Formula; System; Theory; Cu-B bond length (4 nearest B atoms) [angstrom]; Cu–B stretching force constant for the 4 nearest B neighbors [eV/Å²]; Cu-P bond length (6 nearest P atoms) [angstrom]; Cu–P stretching force constant for the 6 nearest P neighbors [eV/Å²]
c-BP; interstitial Cu, charge +1; r²SCAN; 2.05; 6.4; 2.36; 3.9